Simulation summary

## zinc-blende InAs (F-43m), -2% biaxial strain in the (001) plane
HSE06 results
remark: doubtful: it includes the strain energy of another functional's geometry
energy relative to the unstrained cell: 7.784 meV/atom

## alpha-LiAlO2, uniaxial [0001] strain of -0.5%
PBE results
energy relative to the unstrained cell: 0.230 meV/atom
uniaxial stress, positive in tension: -1.259 GPa

## In2Ga5N7 (I-4m2, No. 119), (001) plane strained biaxially by +1.6%
GFN1-xTB (tight binding) results
energy relative to the unstrained cell: 2.834 meV/atom
mean in-plane stress, positive in tension: 1.984 GPa

## HfNb3Si4 (Pm, No. 6), uniaxial [100] strain of +1.2%
PET-OMat-S (machine-learned potential) results
energy relative to the unstrained cell: 1.974 meV/atom
uniaxial stress, positive in tension: 3.211 GPa